Computed values

formula	space group	system	method	energy relative to the unstrained cell [meV/atom]	mean in-plane stress, positive in tension [GPa]
ScCu₂InO₄	C2/m, #12	-4.5% biaxial strain in the (010) plane	SevenNet-l3i5 (machine-learned potential)	48.49	-12.98
ScTaO4	Cmc21	+3% biaxial strain in the (001) plane	SevenNet-l3i5 (machine-learned potential)	21.56	8.536